Calculated properties

gas-phase dissociation SiMeI2⁻ → SiI2 + CH3⁻ by ωB97M-V//ωB97X-D3(BJ) (remark: not checked against measurements) -> dissociation energy at 0 K 4.70 eV
gas-phase dissociation Mo(NtBu)2(NMe2)2⁻ → Mo(NtBu)2(NMe2) + NMe2⁻ by ωB97M-V//ωB97X-D3(BJ) (remark: not checked against measurements) -> dissociation energy at 0 K 3.16 eV
the gas-phase dissociation TaCl5(NHMe2)⁻ → TaCl4(NHMe2)⁻ + Cl by ωB97M-V//ωB97X-D3(BJ) (remark: not checked against measurements) -> dissociation energy at 0 K 4.42 eV
the gas-phase dissociation SnMe3(CF3)⁻ → SnMe3⁻ + CF3 by ωB97M-V//ωB97X-D3(BJ) (remark: not checked against measurements; the ion is at best metastable; a dipole-bound anion wouldn't show in this basis) -> dissociation energy at 0 K 1.47 eV
the gas-phase dissociation BFCl⁺ → BF + Cl⁺ by ωB97M-V//ωB97X-D3(BJ) (remark: not checked against measurements) -> dissociation energy at 0 K 8.01 eV
Pt(C2H4)(CO)2⁺ → Pt(C2H4)(CO)⁺ + CO (gas phase) by ωB97M-V//ωB97X-D3(BJ) (remark: not checked against measurements; far from the other functionals) -> dissociation energy at 0 K 1.03 eV
gas-phase dissociation MoCp2(OMe)⁻ → MoCp(OMe) + Cp⁻ by ωB97M-V//ωB97X-D3(BJ) (remark: not checked against measurements) -> dissociation energy at 0 K 2.23 eV
gas-phase dissociation SbH(NHMe)2⁺ → SbH(NHMe)⁺ + NHMe by ωB97M-V//ωB97X-D3(BJ) (remark: not checked against measurements) -> dissociation energy at 0 K 1.68 eV
the gas-phase dissociation MgCl(NMe2)⁻ → Mg(NMe2) + Cl⁻ by ωB97M-V//ωB97X-D3(BJ) (remark: not checked against measurements) -> dissociation energy at 0 K 1.98 eV
gas-phase dissociation Rh(hfac)(CO)⁻ → Rh(hfac)⁻ + CO, hfac: hexafluoroacetylacetonato by ωB97M-V//ωB97X-D3(BJ) (remark: not checked against measurements; spin-contaminated) -> dissociation energy at 0 K 2.60 eV
gas-phase dissociation AlH(NEtMe)⁻ → AlH⁻ + NEtMe by ωB97M-V//ωB97X-D3(BJ) (remark: not checked against measurements) -> dissociation energy at 0 K 3.37 eV
gas-phase dissociation InMe(PH3)⁺ → In(PH3) + CH3⁺ by ωB97M-V//ωB97X-D3(BJ) (remark: not checked against measurements) -> dissociation energy at 0 K 5.21 eV